* Sc4RhIn3 in P4/mmm, No. 123: r²SCAN incompressibility 82 GPa
* Cs2ZrSe3 in Cmcm, No. 63: r2SCAN+rVV10 shear modulus 10 GPa, Young's modulus (Y) 25 GPa